Calculated properties

1. CO2 adsorbed on Ni/Si-terminated NiSi(010) (axes b < a < c): RPBE//rev-vdW-DF2 (remark: the same calculation in rev-vdW-DF2 missed its lab check) Ead (negative = bound) -0.38 eV, energy of formation from H2O(g), CH4(g) and H2(g) 1.63 eV
2. HfCl4 bound to hydroxylated monoclinic ZrO2(001), areal density of bridging OH 7.5/nm², coverage 0.93 per nm², intact: rev-vdW-DF2//r2SCAN+rVV10 (remark: not checked against measurements) energy of adsorption, negative when adsorption is favorable -2.29 eV
3. SiCl4 on the bare (111) surface of bixbyite Y2O3, coverage 0.52 per nm², intact: ωB97M-V//r2SCAN+rVV10 (remark: not checked against measurements; at best metastable, as a reacted form is lower in r2SCAN+rVV10) energy of adsorption, negative when adsorption is favorable -0.81 eV
4. MoOBr3(ads) on Si-terminated MoSi2(112), tetragonal phase: RPBE//rev-vdW-DF2 (remark: the same calculation in rev-vdW-DF2 missed its lab check; some starts fell apart, so it may be short-lived) Ead (negative = bound) -1.96 eV, formation energy w.r.t. Mo(s) + HBr(g) + H2O(g) + H2(g) -2.88 eV
5. MoOCl3 on Mo(321): RPBE//rev-vdW-DF2 (remark: the same calculation in rev-vdW-DF2 missed its lab check; some starts fell apart, so it may be short-lived) Ead (negative = bound) -4.37 eV, formation energy w.r.t. Mo(s) + HCl(g) + H2O(g) + H2(g) -5.01 eV
6. CH4 adsorbed on I-precovered Ru(0001) with 5.9 I atoms per nm², 1.02 nm² cell: rev-vdW-DF2 (remark: this method missed its lab check on clean surfaces) Ead (negative = bound) -0.23 eV, ΔE_ads relative to the clean surface (positive = weaker adsorption) -0.10 eV
7. SiF4 adsorbed on bare rutile SnO2(110), coverage 0.78 per nm², intact: rev-vdW-DF2//r2SCAN+rVV10 (remark: not checked against measurements; depends on the slab's thickness; at best metastable, as a reacted form is lower in r2SCAN+rVV10) energy of adsorption, negative when adsorption is favorable -0.60 eV
8. HCl adsorbed on Si(110), with one H on each top Si atom, coverage 0.80 per nm², intact: RPBE-D3//r2SCAN+rVV10 (remark: not checked against measurements) energy of adsorption, negative when adsorption is favorable -0.15 eV
9. BF3 adsorbed on the α-cristobalite SiO2 (101) surface (4.9 single silanols nm⁻²), coverage 0.61 per nm², intact: ωB97M-V//r2SCAN+rVV10 (remark: the same calculation in r2SCAN+rVV10 missed its lab check) energy of adsorption, negative when adsorption is favorable -0.65 eV
10. bare 4H-SiC(11-20) with adsorbed AlCl3, coverage 0.93 per nm², intact: r2SCAN+rVV10 (remark: this method missed its lab check; counts from the monomer, though the vapour can be largely dimers) energy of adsorption, negative when adsorption is favorable -3.62 eV
11. OH adsorbed on Si0.5Ge0.5(100), with OH on each dimer's Si and H on its Ge, on alternate sides of the row, coverage 0.82 per nm², intact: HSE06-D3//r2SCAN+rVV10 (remark: not checked against measurements; one random arrangement of the alloy; a bond of the surface opens) energy of adsorption, negative when adsorption is favorable -3.02 eV
12. cyclo-C(CH2)CHCHCHCH_ads at the Al/Sc-terminated Al3Sc(111) surface: rev-vdW-DF2 (remark: this method missed its lab check) Ead (negative = bound) -2.49 eV, formation energy w.r.t. CH4(g) + H2(g) 5.35 eV
13. SiH4 adsorbed on bare monoclinic HfO2(-111), coverage 0.76 per nm², intact: RPA@PBEsol//r2SCAN+rVV10 (remark: not checked against measurements; at best metastable, as a reacted form is lower in r2SCAN+rVV10) energy of adsorption, negative when adsorption is favorable -0.53 eV
14. Al/Ir-terminated IrAl(110) with adsorbed AlCl2F: optB88-vdW//rev-vdW-DF2 (remark: the same calculation in rev-vdW-DF2 missed its lab check) Ead (negative = bound) -2.24 eV, formation energy w.r.t. Al(s) + HCl(g) + HF(g) + H2(g) -5.79 eV
15. surface-bound Al(C2H5)2I on aluminum-terminated Al3Ti(110): RPBE//rev-vdW-DF2 (remark: the same calculation in rev-vdW-DF2 missed its lab check; some starts fell apart, so it may be short-lived) Ead (negative = bound) -0.30 eV, formation energy w.r.t. Al(s) + CH4(g) + HI(g) + H2(g) 1.93 eV
16. O3/monolayer WSe2, freestanding, coverage 0.66 per nm², intact: HSE06-D3//r2SCAN+rVV10 (remark: not checked against measurements; the gap nearly closes, so it's sensitive to the cell and method) energy of adsorption, negative when adsorption is favorable -0.21 eV
17. CO on the clean Ti-terminated TiN(111) surface, coverage 1.08 per nm², intact: RPBE (remark: the same calculation in r2SCAN+rVV10 missed its lab check; the slab's magnetism is unchecked) energy of adsorption, negative when adsorption is favorable -2.48 eV
18. Si(OEt)4 adsorbed on bare anatase TiO2(101), coverage 0.52 per nm², intact: rev-vdW-DF2//r2SCAN+rVV10 (remark: not checked against measurements; at best metastable, as a reacted form is lower in r2SCAN+rVV10) energy of adsorption, negative when adsorption is favorable -1.44 eV
19. AlMe3 adsorbed on hydroxylated β-Ga2O3(010), with 5.8 terminal OH and 5.8 bridging OH per nm², coverage 0.73 per nm², intact: r2SCAN+rVV10 (remark: not checked against measurements; counts from the monomer, though the vapour can be largely dimers; at best metastable, as a reacted form is lower in r2SCAN+rVV10) energy of adsorption, negative when adsorption is favorable -1.57 eV
20. SiMe4 adsorbed on a free sheet of graphene, coverage 0.77 per nm², intact: r2SCAN+rVV10 (remark: not checked against measurements) energy of adsorption, negative when adsorption is favorable -0.33 eV
21. H2S adsorbed on GaN(0001), with H on three in four of the top Ga atoms, coverage 0.95 per nm², intact: rev-vdW-DF2//r2SCAN+rVV10 (remark: not checked against measurements; the slab has an unscreened polarization field) energy of adsorption, negative when adsorption is favorable -1.12 eV
22. hexafluoroacetylacetone (enol) adsorbed on bare C54-TiSi2(001), coverage 0.64 per nm², intact: r2SCAN+rVV10 (remark: not checked against measurements; the thin slab distorts; the surface is metastable, as it has a lower form) energy of adsorption, negative when adsorption is favorable -3.35 eV
23. AlCl3 adsorbed on fluorinated rutile GeO2(110) with 5.6 terminal and 5.6 bridging F per nm², coverage 0.93 per nm², intact: r2SCAN+rVV10 (remark: not checked against measurements; the gap nearly closes, so it's sensitive to the cell and method; depends on the slab's thickness; counts from the monomer, though the vapour can be largely dimers; at best metastable, as a reacted form is lower in r2SCAN+rVV10) energy of adsorption, negative when adsorption is favorable -0.98 eV
24. Pt(MeCp)Me3 adsorbed on bare cubic TaN(100), distorted, coverage 0.65 per nm², intact: vdW-DF2 (remark: the same calculation in r2SCAN+rVV10 missed its lab check; partly dissociated, with a bond stretched by over 18%; the thin slab distorts; the surface is metastable, as it has a lower form) energy of adsorption, negative when adsorption is favorable -2.22 eV